DFT results

r2SCAN+rVV10 predicts that RuLaGe in No. 129 has an E_form of -0.74 eV/atom.
DFT-r2SCAN predicts that OsCsF6 in No. 148 has a magnetization M of 0.00 μB/atom.
r2SCAN+U predicts that clinopyroxene MnGeO3 has an E_form of -2.00 eV/atom.
DFT-PBEsol gives PaCa2Si6 in No. 164 an E_form of -0.37 eV/atom.
r2SCAN+U gives CsCoO2 in P-1 an E_form of -1.35 eV/atom.
DFT-PBE gives RhWB in No. 62 a mean atomic volume of 11.8 A^3/atom.
r2SCAN+U predicts that Fe3SbAs2O12 in No. 109 has an E_form of -1.54 eV/atom.
DFT-PBE predicts that Pt2P in No. 225 has a mean atomic volume of 16.0 A^3/atom.